[r2SCAN+rVV10] Tl3NbSe4 (space group I-43m), (100) surface, ending in 2 Se over Tl3Nb, from the bulk band edges: electron affinity = 4.09 eV
[r2SCAN+rVV10] K4OBr2 (space group I4/mmm), (001) surface, ending in K over Br, from the bulk band edges: electron affinity = 1.27 eV
[HSE] Ca₂BiO₆As (space group Cmc2₁), (110) surface plane, O termination above CaO, from the bulk band edges: electron affinity = 1.54 eV
[r2SCAN+rVV10] β-copper(I) iodide (space group P-3m1), (10-10) surface plane, CuI termination above CuI, from the bulk band edges: electron affinity = 3.30 eV [experiment: CuI (F-43m): electron affinity = 3 eV]
[HSE] brownmillerite Sr2In2O5 (space group Ima2), (110) surface, ending in half a plane of In over O, from the bulk band edges: electron affinity = 2.04 eV
[r²SCAN] Ca4Ru2O9 (space group P21/c), (100) surface, ending in half a plane of Ca over O and Ca, from the bulk band edges: electron affinity = 1.65 eV
[HSE] Zn₂CdMg₂Te₅ (space group I-4m2), (001) surface plane, half a plane of Zn termination above Te and Cd, from the bulk band edges: electron affinity = 3.37 eV
[r²SCAN] CuBSeS (space group Cc), (20-1) surface plane, CuS termination above B, from the bulk band edges: electron affinity = 3.39 eV
[r²SCAN] potassium hydroxide (space group P2₁/c), (100) surface plane, H termination above O, from the bulk band edges: electron affinity = -0.64 eV
[r²SCAN] Na2CrO4·4H2O (space group P21/c), (011) surface, ending in H over H and Na2O3, from the bulk band edges: electron affinity = 3.46 eV
[r²SCAN] Y3Si5ON9 (space group Pbcm), (010) surface, ending in SiO (out of SiON2) over 2 N, from the bulk band edges: electron affinity = 2.81 eV
[r2SCAN+U] nickel sulfate (space group Cmcm), (112) surface plane, O termination above O, from the bulk band edges: electron affinity = 4.58 eV
[r²SCAN] Sr2InTaO6 (space group C2/m), (11-1) surface, ending in Sr1.5O1.5 (out of Sr2O2) over O, from the bulk band edges: electron affinity = -0.04 eV
[r²SCAN] Y₆Sr₂BaO₁₂ (space group P-6), (11-20) surface plane, half a plane of BaSr₂ termination above 2 O and O, from the bulk band edges: electron affinity = 0.31 eV
[r2SCAN+rVV10] Hg₃MgTe₄ (space group Pmn2₁), (010) surface plane, MgHgTe₂ termination above Hg₂Te₂, from the bulk band edges: electron affinity = 4.80 eV
[r²SCAN] AlGaO₃ (space group R32), (10-11) surface plane, O termination above Al, from the bulk band edges: electron affinity = 3.46 eV